DFT results

PtNiGe2(010) surface (P21/m), 3.6 Å film / DFT-PBEsol / mean density of states in a window of roughly ±0.2 eV centred on EF: 0.510 states/eV per atom
SiGe(11-20) surface (R3m), 13.9 Å film, hydrogen-capped / GLLB-SC / computed minimum vertical band gap: 1.318 eV
MgZnTe2 (R3m), neutral vacancy on the zinc sublattice (V_{Zn}) (site 1 of 2), 32-atom cell / DFT-r2SCAN / average outward displacement of the defect's nearest neighbors: -0.023 Å / displacement d_max of the most displaced host atom: 0.130 Å
GeSiN2O (Cm) / DFT-PBE / a-axis length: 5.673 Å / b-axis lattice constant: 9.166 Å / lattice parameter c: 5.034 Å / crystallographic density Dx: 3.672 g cm⁻³ / mean NN distance: 1.721 Å / conventional-cell β: 90.52 degrees
AgP2SbSe6 (C2), free-standing 2D crystal, 1 layer / MACE-MPA-0+D3(BJ) (machine-learned potential) / energy of cleavage: 0.32 J m-2
α-Ge3N4, neutral vacancy on the nitrogen sublattice (V_{N}) (site 2 of 4), 28-atom cell / optB88-vdW (remark: doubtful) / total magnetic moment per cell: 0.450 μB / max. atomic spin moment ms: 0.055 μB
MgZnO2 (P3m1), nitrogen substituting for oxygen (N_{O}) (next to 1 Mg and 3 Zn), under +2.4% of biaxial strain in the (0001) plane, 16.7% N / revTPSS / computed largest gap near EF: 0.910 eV / computed E_gap (HOMO-LUMO): 0.000 eV [experiment: Mg0.5Zn0.5O (alloy): band gap 4.5 eV (film, metastable solid solution)]
Zn2Cd3S4Te (I-4m2), neutral vacancy on the cadmium sublattice (V_{Cd}) (next to 4 S), 30-atom cell, from the pure elements / PET-OMat-S (machine-learned potential) / formation energy E_f: 3.28 eV
PbSb2O6 (P-31m), (11-20) surface, 8.1 Å film / DFT-HSE06 / ionization potential (IP): 8.12 eV
MgPd, (110) thin film, about 9 Å thick, with Al for the outermost Mg / DFT-PBE (remark: doubtful) / mean density of states in a window of roughly ±0.2 eV centred on EF: 0.476 states/eV per atom
monoclinic Ga2O3(110) surface, 6.0 Å film / PBE+D3(BJ) / ionization potential (IP): 7.16 eV
ZnAl2SnO6 (P-3m1) / DFT-PBEsol / a-axis length: 3.097 Å / lattice parameter c: 13.61 Å
PtTe2 (P-3m1), neutral interstitial platinum (Pt_{i}), 27-atom cell, Te-rich / PET-OMat-S (machine-learned potential) (remark: doubtful: it includes the strain energy of another functional's geometry) / formation energy E_f: 2.77 eV
CsCl-type LaHg (Pm-3m) / DFT-PBE / a-axis length: 3.916 Å / crystallographic density Dx: 9.385 g cm⁻³ / mean NN distance: 3.392 Å / smallest interatomic separation: 3.392 Å [experiment: a = 3.845 Å (CsCl type, 298 K)]
orthorhombic RuB2(100) surface, 8.5 Å film / r2SCAN+D3(BJ)-ATM (remark: doubtful: it includes the strain energy of another functional's geometry) / surface energy γ: 2.92 J m-2
Hf2SnGeO8 (Immm) / DFT-PBEsol / computed largest gap near EF: 1.973 eV / computed E_gap (HOMO-LUMO): 1.973 eV